First-principles data

Calculations on the (11-20) surface of wurtzite ZnTe in P63mc (4.4 Å film) with PBE yield a surface energy of 0.17 J/m2. As measured, ZnTe (F-43m) has a surface energy of 0.56 J/m² ((110) face, fracture energy, fracture experiments).